DFT results

a-InGaZnO4 at a low density of 5.53 g/cm³, O atom (bonded to 1 In and 2 Ga; 3.80 Å from the defect) at interstitial H (charge -1; as H on metal; nearest metals Zn at 1.8 Å, In at 1.9 Å, Ga at 2.6 Å, Zn at 2.7 Å and Ga at 3.4 Å) by r2SCAN (remark: not checked against measurements; a learned potential made the glass; usually not the lowest form at this charge; without the cell's charged background, about 0.2 eV higher per unit of positive charge; with the core hole its sign may differ) -> initial-state contribution to the O 1s binding energy shift from the average over O atoms in the defect-free film -0.29 eV, ΔEB(O 1s, initial state) with respect to the same site in the defect-free cell 0.15 eV
amorphous In-Ga-Zn oxide (In:Ga:Zn = 1:3:2), O atom (bonded to 2 Ga; 3.97 Å from the defect) at interstitial H (charge -1; as H on metal; nearest metals Zn at 1.7 Å, Zn at 1.7 Å, Zn at 2.4 Å, Zn at 3.1 Å and In at 3.1 Å) by r2SCAN (remark: not checked against measurements; a learned potential made the glass; usually not the lowest form at this charge; without the cell's charged background, about 0.2 eV higher per unit of positive charge; with the core hole its sign may differ) -> initial-state contribution to the O 1s binding energy shift from the average over O atoms in the defect-free film -0.58 eV, ΔEB(O 1s, initial state) with respect to the same site in the defect-free cell -0.15 eV
amorphous phase of In-Ga-Zn-O with 3:1:1 cation stoichiometry, O atom (bonded to 4 In; 3.40 Å from the defect) at interstitial H (charge +1; as a hydroxyl; nearest metals In at 2.5 Å, In at 2.8 Å, In at 2.9 Å, In at 3.1 Å and In at 3.1 Å) by r2SCAN (remark: not checked against measurements; a learned potential made the glass; without the cell's charged background, about 0.2 eV higher per unit of positive charge; with the core hole its sign may differ) -> initial-state contribution to the O 1s binding energy shift from the average over O atoms in the defect-free film -0.23 eV, ΔEB(O 1s, initial state) with respect to the same site in the defect-free cell 0.04 eV
amorphous In-Ga-Zn oxide (In:Ga:Zn = 3:1:2), O atom (bonded to 3 In and 1 Zn; 3.03 Å from the defect) at an O vacancy holding one H (charge +1; as H on metal; the missing O was bonded to 2 In and 1 Ga; nearest metals In at 2.0 Å, In at 2.4 Å, Ga at 2.4 Å, Ga at 3.2 Å and Zn at 3.5 Å) by r2SCAN (remark: not checked against measurements; a learned potential made the glass; without the cell's charged background, about 0.2 eV higher per unit of positive charge; with the core hole its sign may differ) -> initial-state contribution to the O 1s binding energy shift from the average over O atoms in the defect-free film 0.37 eV, ΔEB(O 1s, initial state) with respect to the same site in the defect-free cell 0.09 eV
amorphous phase of In-Ga-Zn-O with 5:1:6 cation stoichiometry, O atom (neighbours Zn at 1.93 Å (which has 3 O), Zn at 2.03 Å (4 O), In at 2.06 Å (4 O), Zn at 2.15 Å (4 O); 2.59 Å from the defect) at interstitial H (charge -1; as H on metal; nearest metals Zn at 1.7 Å, Zn at 1.7 Å, Zn at 1.8 Å, In at 2.9 Å and Zn at 3.3 Å) by r2SCAN (remark: not checked against measurements; a learned potential made the glass; usually not the lowest form at this charge; includes a lasting rearrangement of the glass; without the cell's charged background, about 0.2 eV higher per unit of positive charge; with the core hole its sign may differ) -> initial-state contribution to the O 1s binding energy shift from the average over O atoms in the defect-free film 0.22 eV, ΔEB(O 1s, initial state) with respect to the same site in the defect-free cell 0.58 eV
amorphous In-Ga oxide (In:Ga = 1:2), O atom (of a hydroxyl; neighbours In at 2.14 Å (which has 6 O), In at 2.24 Å (6 O), In at 2.31 Å (5 O); H at 0.971 Å; 0.97 Å from the defect) at interstitial H (charge -1; as a hydroxyl; nearest metals In at 2.4 Å, In at 2.7 Å, In at 2.7 Å, In at 2.8 Å and In at 3.0 Å) by r2SCAN (remark: not checked against measurements; a learned potential made the glass; it may ionize in a larger cell; metals trap two of the electrons, and in HSE06 such forms are almost never as stable as charge +1; includes a lasting rearrangement of the glass; without the cell's charged background, about 0.2 eV higher per unit of positive charge; with the core hole its sign may differ) -> initial-state contribution to the O 1s binding energy shift from the average over O atoms in the defect-free film 0.62 eV, ΔEB(O 1s, initial state) with respect to the same site in the defect-free cell 0.65 eV
amorphous phase of In-Ga-Zn-O with 4:2:3 cation stoichiometry, O atom (bonded to 2 Ga and 1 Zn; 2.62 Å from the defect) at an O vacancy (charge 0; the missing O was bonded to 2 In and 1 Ga; nearest metals Ga at 1.4 Å, In at 1.8 Å, In at 2.3 Å, Zn at 2.7 Å and Zn at 3.4 Å) by r2SCAN (remark: not checked against measurements; a learned potential made the glass; with the core hole its sign may differ) -> initial-state contribution to the O 1s binding energy shift from the average over O atoms in the defect-free film -0.14 eV, ΔEB(O 1s, initial state) with respect to the same site in the defect-free cell 0.01 eV
amorphous phase of In-Ga-Zn-O with 1:3:6 cation stoichiometry, O atom (bonded to 1 In and 3 Zn; to 4 Zn without the defect; 3.84 Å from the defect) at interstitial H (charge +1; as a hydroxyl; nearest metals Zn at 2.5 Å, Zn at 2.5 Å, In at 2.7 Å, Ga at 2.9 Å and Zn at 3.0 Å) by r2SCAN (remark: not checked against measurements; a learned potential made the glass; the structure isn't a minimum in HSE06; without the cell's charged background, about 0.2 eV higher per unit of positive charge; with the core hole its sign may differ) -> initial-state contribution to the O 1s binding energy shift from the average over O atoms in the defect-free film -0.03 eV, ΔEB(O 1s, initial state) with respect to the same site in the defect-free cell 0.01 eV